Calculated properties

r2SCAN+rVV10 gives YCrS3 in Pnma a net magnetic moment μ of 0.00 Bohr magnetons per atom.

r2SCAN+U+rVV10 predicts that CoHfSnO6 in P-31c has a net magnetic moment μ of 0.00 Bohr magnetons per atom.

r2SCAN+rVV10 gives AuInMoS4 in P-4m2 a net magnetic moment μ of 0.00 Bohr magnetons per atom.

r2SCAN+D4 gives C6N4Se2Cl2 in P4_2/m a net magnetic moment μ of 0.00 Bohr magnetons per atom.